Computed values

compound; functional; remark; result
S diffusion along the (10-12)[1-210] symmetric tilt grain boundary in hcp Ru; RPBE; the same calculation in r2SCAN missed its lab check; "activation energy including any defect formation (along [1-210]) 1.48 eV; activation energy including any defect formation (along [10-1-1]) 3.07 eV; activation energy in the easiest direction minus the bulk's -1.29 eV; activation energy in the easiest direction minus the bulk's, plus the segregation energy -2.60 eV"
N migration along the fcc Cu Σ11 (113)[1-10] symmetric tilt GB; r2SCAN meta-GGA; this method missed its lab check; "activation energy including any defect formation (along [1-10]) 0.99 eV; activation energy including any defect formation (along [33-2]) 1.22 eV; activation energy in the easiest direction minus the bulk's -0.09 eV; activation energy in the easiest direction minus the bulk's, plus the segregation energy -0.69 eV"